First-principles data

Sr4SeS3 (C2/m, #12); r2SCAN+rVV10; κ_L along the highest-κ direction at room temperature (r2SCAN, BTE) 8.11 W/(m·K)
PbZrO3 (R-3); r2SCAN+rVV10; κ_L along the highest-κ direction at room temperature (r2SCAN, BTE) 6.51 W/(m·K)
ZnIn2Se4 (zinc indium selenide) (I-4, #82); r2SCAN+rVV10; κ_L along the highest-κ direction at room temperature (r2SCAN, BTE) 5.12 W/(m·K)
BeAs2 (I4122, #98); r2SCAN+rVV10; κ_L along the highest-κ direction at room temperature (r2SCAN, BTE) 11.71 W/(m·K)
MgCdSe2 (Pna21, #33), temperature: 300; r2SCAN+rVV10; κ_L along the highest-κ direction at room temperature (r2SCAN, BTE) 4.73 W/(m·K); average lattice thermal conductivity κ_L at room temperature without isotope scattering (Boltzmann transport equation, r2SCAN) 4.29 W/(m·K); four-phonon scattering fraction for heat-carrying modes at room temperature from the Boltzmann transport equation with r2SCAN 17.9 %; phonon mean free path at 50% cumulative lattice thermal conductivity at room temperature (BTE, r2SCAN) 102.4 nm; BTE-calculated LTC along the a axis at room temperature using r2SCAN 3.84 W/(m·K); κ_lat,b (300 K, BTE, r2SCAN) 4.01 W/(m·K)
LiYF4 (YLF) (I41/a, #88); r²SCAN; κ_L along the highest-κ direction at room temperature (r2SCAN, BTE) 6.79 W/(m·K)
NaInO2 (sodium indate) (R-3m, #166); r²SCAN; κ_L along the highest-κ direction at room temperature (r2SCAN, BTE) 14.12 W/(m·K)
B4C (boron carbide) (Cm, #8); r²SCAN; κ_L along the highest-κ direction at room temperature (r2SCAN, BTE) 167.76 W/(m·K); r2SCAN gain in phonon thermal conductivity at room temperature with all elements monoisotopic 13.8 %
chalcopyrite AgGaSe2 (I-42d); r2SCAN+rVV10; κ_L along the highest-κ direction at room temperature (r2SCAN, BTE) 0.70 W/(m·K)
GePN3 (Cc, #9), temperature: 300; r²SCAN; κ_L along the highest-κ direction at room temperature (r2SCAN, BTE) 57.80 W/(m·K); average lattice thermal conductivity κ_L at room temperature without isotope scattering (Boltzmann transport equation, r2SCAN) 53.51 W/(m·K); four-phonon scattering fraction for heat-carrying modes at room temperature from the Boltzmann transport equation with r2SCAN 3.8 %; phonon mean free path at 50% cumulative lattice thermal conductivity at room temperature (BTE, r2SCAN) 341.2 nm; BTE-calculated LTC along the a axis at room temperature using r2SCAN 44.16 W/(m·K); κ_lat,b (300 K, BTE, r2SCAN) 51.41 W/(m·K)
CaMg2Sb2 (P-3m1); r²SCAN; κ_L along the highest-κ direction at room temperature (r2SCAN, BTE) 5.58 W/(m·K)
MgSc2O4 (Fd-3m); r²SCAN; κ_L along the highest-κ direction at room temperature (r2SCAN, BTE) 23.13 W/(m·K)
CaB2C6 (P6/mmm, #191), temperature: 300; r2SCAN+rVV10 (remark: without scattering by electrons; metallic, and in good metals electrons carry most of the heat; the lattice part leaves out scattering by electrons, so may be too high); κ_L along the highest-κ direction at room temperature (r2SCAN, BTE) 104.12 W/(m·K); average lattice thermal conductivity κ_L at room temperature without isotope scattering (Boltzmann transport equation, r2SCAN) 83.79 W/(m·K); BTE-calculated LTC along the a axis at room temperature using r2SCAN 104.12 W/(m·K); κ_lat,b (300 K, BTE, r2SCAN) 104.12 W/(m·K); lattice contribution to the c-axis thermal conductivity at room temperature from Boltzmann transport theory at the r2SCAN level 18.94 W/(m·K)
AgZn2GaSe4 (Cm, #8); r2SCAN+rVV10; κ_L along the highest-κ direction at room temperature (r2SCAN, BTE) 1.74 W/(m·K)
pyrite-type MgSe2; r²SCAN; κ_L along the highest-κ direction at room temperature (r2SCAN, BTE) 6.42 W/(m·K); r2SCAN gain in phonon thermal conductivity at room temperature with all elements monoisotopic 6.6 %
Al4Sb3As (I-42m, #121), temperature: 300; r²SCAN; κ_L along the highest-κ direction at room temperature (r2SCAN, BTE) 42.66 W/(m·K); average lattice thermal conductivity κ_L at room temperature without isotope scattering (Boltzmann transport equation, r2SCAN) 42.39 W/(m·K); four-phonon scattering fraction for heat-carrying modes at room temperature from the Boltzmann transport equation with r2SCAN 17.0 %; phonon mean free path at 50% cumulative lattice thermal conductivity at room temperature (BTE, r2SCAN) 345.7 nm; BTE-calculated LTC along the a axis at room temperature using r2SCAN 42.66 W/(m·K); κ_lat,b (300 K, BTE, r2SCAN) 42.66 W/(m·K)